Simulation summary

Formula  Symmetry  Method  Calculated energy gap for one spin direction [eV]
AgCu2SiS4  I-42m  HSE06 hybrid DFT  3.20